First-principles data

According to vdW-DF-cx, a Ti dopant on a Nb site in hexagonal LuNbSe$_{4}$ (P$\bar{6}$m2, hexagonal) (under -1% of biaxial strain in the (0001) plane, 1 in 4) (remark: doubtful: it includes the strain energy of another functional's geometry) has a substitutional energy of -0.31 eV.
According to GGA-PBEsol, an I dopant on a Te site in tetragonal Mg$_{2}$TeSe (P$\bar{4}$m2, tetragonal) (1 in 8) (remark: doubtful: it includes the strain energy of another functional's geometry) has a substitutional energy of 0.91 eV.
At the PET-OMat-S (machine-learned potential) level, a Hg dopant on an In site in a sheet of InGa$_{3}$Se$_{4}$ (1 in 4) shows a substitutional energy of 0.95 eV.
At the LDA level, a Ge dopant on a Ga site in cubic In$_{3}$GaBr$_{3}$ (Pm$\bar{3}$m, cubic) (1 in 4) shows a substitutional energy of -0.16 eV.
According to r2SCAN+D3(BJ), substitutional As in a sheet of C (1 in 54) (remark: doubtful) has a substitutional energy of 4.12 eV.
According to GGA-PBE, an Al dopant on a Si site in tetragonal Ge$_{3}$Si (P$\bar{4}$m2, tetragonal) (1 in 8) (remark: doubtful) has a substitutional energy of 0.13 eV.
According to r²SCAN, Sb substituting for Pt in a sheet of PtSe2 (1 in 12) has a substitutional energy of 1.07 eV.
According to MACE-MPA-0 (machine-learned potential), a Li dopant on a Ni site in trigonal Co$_{2}$NiSi$_{6}$ (P$\bar{3}$m1, trigonal) (1 in 4) has a substitutional energy of 2.70 eV.
At the GGA-PBEsol level, O substituting for Ge in SiGe (R-3m) (1 in 14) (remark: doubtful) shows a substitutional energy of -1.08 eV.
According to GGA-PBE, O substituting for N in Ti2CN (I41/amd) (1 in 8) has a substitutional energy of -1.90 eV.
At the vdW-DF level, a Ga dopant on a Si site in tetragonal Cu$_{2}$HgSiSe$_{4}$ (I$\bar{4}$, tetragonal) (1 in 4) (remark: doubtful: it includes the strain energy of another functional's geometry) shows a substitutional energy of -0.63 eV.
According to PET-OMat-S (machine-learned potential), a Ti dopant on a Hf site in tetragonal HfSiS (P4/nmm, tetragonal) (under -1% of biaxial strain in the (001) plane, 1 in 8) has a substitutional energy of 0.46 eV.
According to GGA-PBEsol, a Zn dopant on a Sb site in rhombohedral SbFeO$_{3}$ (R3c, rhombohedral) (1 in 6) (remark: doubtful) has a substitutional energy of 0.32 eV.
At the GGA-PBEsol level, B substituting for C in Si2CGe (R3m) (1 in 7) (remark: doubtful) shows a substitutional energy of -1.32 eV.
According to GGA-PBE, a Si dopant on a Ga site in zinc-blende GaP (1 in 16) has a substitutional energy of 1.51 eV.
According to GGA-PBEsol, N substituting for O (site 2 of 3) in θ-Al2O3 (C2/m) (1 in 18) has a substitutional energy of 5.12 eV.
According to WC, a Ga dopant on a Si site in monoclinic GeSiN$_{2}$O (Cm, monoclinic) (1 in 6) (remark: doubtful: it includes the strain energy of another functional's geometry) has a substitutional energy of 3.99 eV.
At the GGA-PBE level, a Cd dopant on a Ga site (next to 1 Ga, 2 Se and 1 Te) in monoclinic Ga$_{3}$Te$_{2}$Se (C2/m, monoclinic) (1 in 18) (remark: doubtful: it includes the strain energy of another functional's geometry) shows a substitutional energy of 0.75 eV.
At the r²SCAN level, a F dopant on an O site (site 2 of 6) in orthorhombic Hf$_{2}$ZrTiO$_{8}$ (Pmm2, orthorhombic) (1 in 16) (remark: doubtful: it includes the strain energy of another functional's geometry) shows a substitutional energy of 0.55 eV.
At the GGA-PBE level, substitutional Al (site 1 of 2) in 4H-Ge (P6$_{3}$/mmc, hexagonal) (1 in 32) shows a substitutional energy of 0.22 eV.
According to r²SCAN, a P dopant on a C site (site 4 of 5) in trigonal SiC (P3m1, trigonal) (1 in 20) (remark: doubtful) has a substitutional energy of 3.07 eV.
At the PET-OMat-S (machine-learned potential) level, Mg substituting for Na (site 2 of 2) in Na2Cd3S4 (P-43m) (1 in 8) shows a substitutional energy of -0.26 eV.
At the GGA-PBE level, a Ge dopant on a C site (next to 6 Ta) in monoclinic Ta$_{2}$TiC$_{3}$ (C2/m, monoclinic) (under -0.75% of biaxial strain in the (11-20) plane ({110} on the underlying cubic axes), 1 in 12) shows a substitutional energy of 4.83 eV.
At the GGA-PBE level, a Ga dopant on a W site in 2H-WS$_{2}$ (P6$_{3}$/mmc, hexagonal) (under +4.5% of biaxial strain in the (0001) plane, 1 in 8) (remark: doubtful: it includes the strain energy of another functional's geometry) shows a substitutional energy of 3.98 eV.